DFT results

Within GGA-PBEsol, SrAuZn2Ge (I4mm) is found to have a formation energy from the elements of -0.49 eV atom⁻¹. ilmenite zinc metastannate was studied in LDA, where its formation energy from the elements equals -1.87 eV atom⁻¹. Within LAK, HfZrSbN (#187) is found to have a formation energy from the elements of -1.03 eV atom⁻¹. Within MS2, lithium gallium selenide (LiGaSe₂) (#156) is found to have a formation energy from the elements of -0.85 eV atom⁻¹. Within MACE-MPA-0 (machine-learned potential), AgLiCdO₂ (#156) is found to have a formation energy from the elements of -0.91 eV atom⁻¹. Nb3Mo5 (Amm2) was studied in PET-OMat-S (machine-learned potential), where its formation energy from the elements equals -0.07 eV atom⁻¹. Within PET-MAD-S 1.6 (machine-learned potential), Nb₃WCN₂ (#44) is found to have a formation energy from the elements of -0.76 eV atom⁻¹. Within HSE, HfZrAsP (#187) (remark: doubtful: it includes the strain energy of another functional's geometry) is found to have a formation energy from the elements of -1.44 eV atom⁻¹.